Calculated properties

CoNiNa2F8 in No. 65
functional: hybrid DFT (HSE06)
magnitude of the largest Co magnetic moment within atomic spheres: 3.15 μB
magnitude of the largest Ni magnetic moment within atomic spheres: 0.88 μB
magnitude of the largest F magnetic moment within atomic spheres: 0.16 μB

Na2CrSnBr6 in P1
functional: r2SCAN+U+rVV10
average volume per atom: 29.1 A^3/atom

Sr3HfRuO7 in I4mm
functional: DFT (r2SCAN)
mean Bader basin volume V_Bader of Sr: 16.8 Å3
mean Bader basin volume V_Bader of Hf: 9.3 Å3
mean Bader basin volume V_Bader of Ru: 10.5 Å3
mean Bader basin volume V_Bader of O: 13.9 Å3

C15H13ClN4O2 in No. 2
functional: r2SCAN+rVV10
energy spacing of the two uppermost valence bands: 0.15 eV